Simulation summary

bare β-Si3N4(0001), N atom (in C9H24HfN3; bonded to 2 C and Hf) of the adsorbed product of the step Hf(NEtMe)4 → Hf(NEtMe)3* + NEtMe*, coverage 0.67 per nm²
functional: r²SCAN ΔSCF on r²SCAN+rVV10 geometries
remark: not checked against measurements; the surface is metastable, as it has a lower form; the product may have lower forms
core-level N 1s binding-energy shift (relative to N bonded to 2 C and Hf in gaseous Hf(NEtMe)4): 1.76 eV
initial-state part of the N 1s shift (relative to N bonded to 2 C and Hf in gaseous Hf(NEtMe)4): 2.77 eV
final-state (screening) part of the N 1s shift (relative to N bonded to 2 C and Hf in gaseous Hf(NEtMe)4): -1.01 eV

(101) surface of α-cristobalite SiO2 with a single-silanol density of 4.9 nm⁻², N atom (in Cl2H2NZr; bonded to 2 H and Zr; accepting an H bond from O) of the adsorbed product of the step O-ZrCl3* + NH3 → O-ZrCl2(NH2)* + HCl (earlier: ZrCl4 binds at O-H and loses Cl as HCl), surface coverage 0.61 nm⁻²
functional: r²SCAN ΔSCF on r²SCAN+rVV10 geometries
remark: not checked against measurements; the product may have lower forms
core-level N 1s binding-energy shift (relative to N bonded to 3 H in gaseous NH3): -1.67 eV
initial-state part of the N 1s shift (relative to N bonded to 3 H in gaseous NH3): 0.66 eV
final-state (screening) part of the N 1s shift (relative to N bonded to 3 H in gaseous NH3): -2.33 eV